Simulation summary

Cd4SSeTe2 (space group R3m) by Stillinger-Weber (force field) → second-order elastic constant C44 23.65 GPa, ν (Hill average) 0.278, polycrystalline longitudinal elastic wave velocity v_l 3.798 km/s, polycrystalline shear wave velocity 2.106 km/s, Debye characteristic temperature from elastic data 225.0 K
ordered Ta3Al0.5Ga0.5 (space group Pm-3) by MACE-MPA-0 (machine-learned potential) (remark: without LO-TO splitting) → highest Γ-point phonon frequency 127 cm-1
MnCoNi4 (space group Pmm2) by DFT (PBEsol) → cell volume per atom 10.6 Å³/atom
La2Co3Ge (space group R-3m) by DFT (r2SCAN) → N(E) within ~0.2 eV of E_F 0.671 states/eV per atom